Calculated properties

hybrid DFT (HSE06) gives Ti on the vanadium site (Ti_V) in αII-VO(PO4) a transition level above valence band (+2/+1) of 0.53 eV, a transition level below conduction band (+2/+1) of 2.58 eV, a transition level above valence band (+1/0) of 0.76 eV, a transition level below conduction band (+1/0) of 2.34 eV, a transition level above valence band (0/-1) of 0.78 eV and a transition level below conduction band (0/-1) of 2.32 eV.

r2SCAN with HSE06 band edges predicts that F on O's site in NaLi3SiO4 (space group I41/a) (site 16f at 0.05 0.42 0.7) has a transition level above valence band (+1/-1) of 5.14 eV and a transition level below conduction band (+1/-1) of 1.33 eV.

r2SCAN with HSE06 band edges gives O vacancy in LiTaO3 (space group Pnma) (site 4c at 0.39 0.25 0.69) (remark: further charges may be stable) a transition level above valence band (+2/+1) of 3.77 eV and a transition level below conduction band (+2/+1) of 0.48 eV.

r2SCAN with HSE06 band edges gives Al on the Si site (Al_Si) in ZnGa2SiAs4 (space group I-42m, No. 121) a transition level above valence band (0/-1) of 0.02 eV and a transition level below conduction band (0/-1) of 1.66 eV.

hybrid DFT (HSE06) predicts that Mo on Si's site in Si2ON2 (space group Cmc21) has a transition level above valence band (-1/-2) of 5.55 eV, a transition level below conduction band (-1/-2) of 1.03 eV, a transition level above valence band (-2/-3) of 5.80 eV and a transition level below conduction band (-2/-3) of 0.78 eV.

r2SCAN with HSE06 band edges predicts that P on S's site in Li3BS3 (space group Pnma) (site 4c at 0.3 0.25 0.16) has a transition level above valence band (+2/+1) of 0.44 eV, a transition level below conduction band (+2/+1) of 3.70 eV, a transition level above valence band (+1/0) of 1.28 eV, a transition level below conduction band (+1/0) of 2.85 eV, a transition level above valence band (0/-1) of 2.13 eV and a transition level below conduction band (0/-1) of 2.01 eV.

hybrid DFT (HSE06) gives a vacancy on the Ti sublattice (V_Ti) in Ti2SnO6 (space group P-31m, No. 162) (remark: further charges may be stable) a transition level above valence band (+1/0) of 1.51 eV, a transition level below conduction band (+1/0) of 1.97 eV, a transition level above valence band (0/-2) of 1.52 eV, a transition level below conduction band (0/-2) of 1.95 eV, a transition level above valence band (-2/-4) of 1.75 eV and a transition level below conduction band (-2/-4) of 1.72 eV.

DD-RSH-CAM gives a vacancy on the O sublattice (V_O) in Ba3W2O9 (space group R-3m, No. 166) (18h position, fractional coordinates 0.16, 0.84, 0.56) (remark: further charges may be stable; By its imaginary polar vibration the perfect crystal would distort at 0 K, and these numbers are for the undistorted form) a transition level above valence band (+2/+1) of 4.37 eV, a transition level below conduction band (+2/+1) of 0.85 eV, a transition level above valence band (+1/0) of 4.65 eV and a transition level below conduction band (+1/0) of 0.57 eV.

hybrid DFT (HSE06) gives interstitial Te (Te_i) in Zn2TeSe (space group Cm, No. 8) (remark: further charges may be stable) a transition level above valence band (+2/0) of 0.46 eV and a transition level below conduction band (+2/0) of 1.64 eV.

DD-RSH-CAM gives a vacancy on the Cl sublattice (V_Cl) in AlICl6 (space group P21, No. 4) (on the 2a site, fractional coordinates 0.2, 0.04, 0.32) (remark: further charges may be stable) a transition level above valence band (+1/-1) of 2.18 eV and a transition level below conduction band (+1/-1) of 2.83 eV.

r2SCAN+rVV10 with HSE06 band edges gives a vacancy on the Cd sublattice (V_Cd) in Cu2CdSiTe2Se2 (space group Fmm2, No. 42) a transition level above valence band (0/-1) of 0.04 eV, a transition level below conduction band (0/-1) of 1.14 eV, a transition level above valence band (-1/-2) of 0.18 eV and a transition level below conduction band (-1/-2) of 1.00 eV.

hybrid DFT (HSE06) predicts that a vacancy on the Si sublattice (V_Si) in zircon-type HfSiO4 (remark: v_Si(0) can rearrange into a lower defect; v_Si can rearrange into a lower defect) has a transition level above valence band (0/-1) of 2.29 eV and a transition level below conduction band (0/-1) of 4.95 eV.